[PBE+D2] InS, sheet, -1.6% uniaxial strain in its plane, at right angles to a shortest lattice vector: CBM depth below vacuum = 4.61 eV
[PBEsol] Ge2SSe, 2D sheet, +4% uniaxial strain along the shortest lattice vector: CBM depth below vacuum = 3.63 eV
[HSE06@PBE] Ga2SeS, sheet, +4% biaxial strain in its plane (remark: doubtful): CBM depth below vacuum = 4.27 eV
[HSE06] Sn3S4Se2, sheet: CBM depth below vacuum = 4.92 eV
[PBE] tungsten molybdenum selenide (WMoSe4), 2D sheet: CBM depth below vacuum = 3.78 eV
[PBE+D3(BJ)] Al8Te2Se5S, 2D sheet: CBM depth below vacuum = 3.79 eV
[HSE06] tungsten molybdenum sulfide (WMoS4), 2D sheet (remark: doubtful: the step to a band edge, which was taken from another method's bands, may not hold here): CBM depth below vacuum = 5.84 eV
[HSE06@PBE] ZrS2, sheet: CBM depth below vacuum = 5.47 eV
[LDA] Mo2S3Se, 2D sheet, biaxially strained in plane by -0.5% (remark: doubtful): CBM depth below vacuum = 4.04 eV
[PBEsol] tungsten molybdenum telluride (WMoTe4), 2D sheet, biaxially strained in plane by +1%: CBM depth below vacuum = 3.79 eV
[HSE06] GeO, 2D sheet: CBM depth below vacuum = 2.98 eV
[r2SCAN] ZrHfN2Br2, 2D sheet, +1.5% in-plane uniaxial strain perpendicular to the shortest lattice vector: CBM depth below vacuum = 4.37 eV
[PBE] W2Se3S, sheet, +0.5% biaxial strain in its plane (remark: doubtful): CBM depth below vacuum = 3.86 eV
[PBEsol] magnesium aluminum sulfide (MgAl2S4), 2D sheet: CBM depth below vacuum = 3.35 eV
[HSE06@PBE] gallium telluride (GaTe), 2D sheet: CBM depth below vacuum = 3.47 eV
[r²SCAN+D3(BJ)] Ge3Si3P4As2, 2D sheet (remark: doubtful): CBM depth below vacuum = 3.85 eV
[PBE] GeSe, 2D sheet: CBM depth below vacuum = 3.39 eV
[LDA] In6Se5S, 2D sheet: CBM depth below vacuum = 4.56 eV
[WC] HfZrSe4, sheet: CBM depth below vacuum = 5.17 eV
[PBEsol] molybdenum sulfide (MoS2), 2D sheet, biaxially strained in plane by -0.8%: CBM depth below vacuum = 3.99 eV
[PBE] tungsten selenide (WSe2), 2D sheet: CBM depth below vacuum = 3.56 eV
[r2SCAN] calcium magnesium iodide (CaMg2I6), 2D sheet: CBM depth below vacuum = 2.53 eV
[HSE06] Sc2SeTe2, 2D sheet: CBM depth below vacuum = 4.31 eV
[r²SCAN+D4] AlIn4GaS6, sheet, on the lattice of AlIn4GaSe6 (remark: doubtful): CBM depth below vacuum = 4.76 eV
[LDA] bismuth selenide (Bi2Se3), 2D sheet: CBM depth below vacuum = 5.31 eV
[LDA+U] cadmium tin bromide (CdSnBr6), 2D sheet, lattice parameters set to ZnSnBr6 values: CBM depth below vacuum = 5.10 eV
[PBE+D3(BJ)] bismuth indium telluride (BiInTe3), 2D sheet (remark: doubtful): CBM depth below vacuum = 4.62 eV
[PBEsol] MoSTe, sheet, -1% uniaxial strain along a shortest lattice vector (remark: doubtful): CBM depth below vacuum = 4.78 eV
[PBE+D4] Bi2Te2Se, 2D sheet: CBM depth below vacuum = 4.24 eV
[PBE] GeBiSbTe4, 2D sheet, +2% in-plane uniaxial strain perpendicular to the shortest lattice vector: CBM depth below vacuum = 4.33 eV
[r2SCAN] bismuth telluride (Bi2Te3), 2D sheet, biaxially strained in plane by +1%: CBM depth below vacuum = 4.41 eV
[PBEsol+D3] CdI2, sheet: CBM depth below vacuum = 3.57 eV